Computed values

Q³ α-cristobalite SiO$_2$(101) surface (4.9 SiOH nm⁻²), band of the bend of CH bonded to two C and Ir (mixed with the skeletal bend at CH bonded to two C and Ir; the 2nd highest in wavenumber of 5 such; one mode per cell) at the reacting site after the step O-H* + Ir(MeCp)(chd) → O-Ir(chd)* + MeCpH (chd = 1,3-cyclohexadiene), 1.6 nm² cell
functional: rev-vdW-DF2
remark: not checked against measurements; the product may have lower forms
infrared intensity (per cell, field normal to the surface): 4.0 km/mol

clean 2×1-reconstructed Si(001) surface, band of the antisymmetric P-H stretch of PH2 bonded to Ge (one mode per cell) at the reacting site after the step PH3(g) → PH2* + H* (at the two atoms of one dimer (bare Ge and bare Ge)), 2.4 nm² cell
functional: r²SCAN+rVV10
remark: not checked against measurements; the product may have lower forms
infrared intensity (per cell, field normal to the surface): 2.4 km/mol